crystal  system  method  remark  result
the aqueous equilibrium [In(H2O)6]³⁺ + C2H4O7P2⁴⁻ ⇌ [In(C2H5O7P2)(OH)(H2O)3]⁻ + 2 H2O  ligand, in any protonation state: 1-hydroxyethane-1,1-diphosphonate  ωB97M-V/SMD//B3LYP-D4 with no outer waters  this method missed its lab check; the method's mean absolute error on like measurements is 8.1 log units  log10 of the stability constant at 25 °C 47.3; Δ_rG⦵(25 °C) -270.2 kJ mol⁻¹
[Au(H2O)2]⁺(aq) + C6H5N3(aq) ⇌ [Au(C6H5N3)(H2O)]⁺(aq) + H2O  ligand, in any protonation state: benzotriazole  ωB97M-V/SMD//B3LYP-D4 with 12 explicit outer waters plus a DLPNO-CCSD(T) correction found without them  the same calculation in ωB97M-V/SMD missed its lab check; the method's mean absolute error on like measurements is 2.3 log units  log10 of the stability constant at 25 °C 10.1
[Zn(H2O)6]²⁺ + C3H6NO2⁻ = [Zn(C3H6NO2)(H2O)4]⁺ + 2 H2O (aqueous)  ligand, in any protonation state: L-alaninate  DLPNO-CCSD(T)/CBS//B3LYP-D4 plus ωB97M-V/SMD solvation with no outer waters  the same calculation in ωB97M-V/SMD missed its lab check; the method's mean absolute error on like measurements is 9.5 log units  log10 of the stability constant at 25 °C 13.8
reaction [In(C2H8N2)(H2O)4]³⁺ + C2H8N2 ⇌ [In(C2H8N2)2(H2O)2]³⁺ + 2 H2O in aqueous solution  ligand, in any protonation state: ethylenediamine  ωB97M-V/SMD//B3LYP-D4 with 12 explicit outer waters  this method missed its lab check; the method's mean absolute error on like measurements is 1.8 log units; a structure keeps a stray imaginary mode  log10 of the stability constant at 25 °C 11.0; Δ_rG⦵(25 °C) -63.0 kJ mol⁻¹
the aqueous equilibrium [Sr(H2O)9]²⁺ + C4H4O6²⁻ ⇌ [Sr(C4H4O6)(H2O)7] + 2 H2O  ligand, in any protonation state: L-tartrate  LC-ωPBE-D3(BJ)/SMD//B3LYP-D4 with no outer waters  the same calculation in ωB97M-V/SMD missed its lab check; the method's mean absolute error on like measurements is 8.8 log units  log10 of the stability constant at 25 °C 2.5
aqueous-phase ligand substitution [Ni(H2O)6]²⁺ + C4H5NO4²⁻ → [Ni(C4H5NO4)(H2O)3] + 3 H2O  ligand, in any protonation state: iminodiacetate  r2SCAN-D4/SMD//B3LYP-D4 with no outer waters  the same calculation in ωB97M-V/SMD missed its lab check; the method's mean absolute error on like measurements is 8.8 log units  log10 of the stability constant at 25 °C 23.3
the aqueous equilibrium [Fe(H2O)6]³⁺ + C5HF6O2⁻ ⇌ [Fe(C5HF6O2)(H2O)4]²⁺ + 2 H2O  ligand, in any protonation state: hexafluoroacetylacetonate  ωB97M-V/SMD//B3LYP-D4 with no outer waters  this method missed its lab check; the method's mean absolute error on like measurements is 8.1 log units  log10 of the stability constant at 25 °C 12.2; Δ_rG⦵(25 °C) -69.7 kJ mol⁻¹
aqueous complex formation ([Sn(NH3)(H2O)5]^2+ + NH3 = [Sn(NH3)2(H2O)2]^2+ + 3 H2O)  -  DLPNO-CCSD(T)/CBS//B3LYP-D4 plus ωB97M-V/SMD solvation with no outer waters  the same calculation in ωB97M-V/SMD missed its lab check; the method's mean absolute error on like measurements is 9.5 log units  log10 of the stability constant at 25 °C 8.7
C5H7O2⁻ binding to [Co(H2O)6]³⁺ in water to give [Co(C5H7O2)(H2O)4]²⁺ with release of 2 H2O  ligand, in any protonation state: acetylacetonate  r2SCAN-D4/SMD//B3LYP-D4 with no outer waters  the same calculation in ωB97M-V/SMD missed its lab check; the method's mean absolute error on like measurements is 8.8 log units; a ligand is largely a radical, so the oxidation state is only formal  log10 of the stability constant at 25 °C 27.3
aqueous complexation reaction [MnF(H2O)5]⁺ + F⁻ = [MnF2(H2O)4]⁰ + H2O  -  ωB97M-V/C-PCM//B3LYP-D4 with no outer waters  the same calculation in ωB97M-V/SMD missed its lab check  log10 of the stability constant at 25 °C 11.8
the aqueous equilibrium [Co(H2O)6]²⁺ + CH3S⁻ ⇌ [Co(CH3S)(H2O)5]⁺ + H2O  ligand, in any protonation state: methanethiolate  PBE0-D3(BJ)/SMD//B3LYP-D4 with 12 explicit outer waters  the same calculation in ωB97M-V/SMD missed its lab check; the method's mean absolute error on like measurements is 2.2 log units; a structure keeps a stray imaginary mode  log10 of the stability constant at 25 °C 6.9
aqueous-phase ligand substitution [Ca(H2O)8]²⁺ + C2O4²⁻ → [Ca(C2O4)(H2O)6] + 2 H2O  ligand, in any protonation state: oxalate  ωB97M-V/SMD//B3LYP-D4 with 12 explicit outer waters  this method missed its lab check; the method's mean absolute error on like measurements is 1.8 log units  log10 of the stability constant at 25 °C 5.5; Δ_rG⦵(25 °C) -31.2 kJ mol⁻¹
formation of [Pt(C2H3N3)(H2O)3]²⁺ from [Pt(H2O)4]²⁺ and C2H3N3 in aqueous solution with release of H2O  ligand, in any protonation state: 1,2,4-triazole  PBE0-D3(BJ)/SMD//B3LYP-D4 with 12 explicit outer waters  the same calculation in ωB97M-V/SMD missed its lab check; the method's mean absolute error on like measurements is 2.2 log units  log10 of the stability constant at 25 °C 11.5
the aqueous equilibrium [Mn(H2O)6]²⁺ + HO2⁻ ⇌ [Mn(HO2)(H2O)5]⁺ + H2O  ligand, in any protonation state: peroxide  r2SCAN-D4/SMD//B3LYP-D4 with no outer waters  the same calculation in ωB97M-V/SMD missed its lab check; the method's mean absolute error on like measurements is 8.8 log units  log10 of the stability constant at 25 °C 10.8
complexation equilibrium [Cu(H2O)6]²⁺ + H2NSO3⁻ ⇌ [Cu(H2NSO3)(H2O)5]⁺ + H2O in water  ligand, in any protonation state: sulfamate  LC-ωPBE-D3(BJ)/SMD//B3LYP-D4 with no outer waters  the same calculation in ωB97M-V/SMD missed its lab check; the method's mean absolute error on like measurements is 8.8 log units  log10 of the stability constant at 25 °C 4.7
the aqueous equilibrium [Ru(H2O)6]²⁺ + C2O4²⁻ ⇌ [Ru(C2O4)(H2O)4] + 2 H2O  ligand, in any protonation state: oxalate  r2SCAN-D4/SMD//B3LYP-D4 with no outer waters  the same calculation in ωB97M-V/SMD missed its lab check; the method's mean absolute error on like measurements is 8.8 log units  log10 of the stability constant at 25 °C 17.7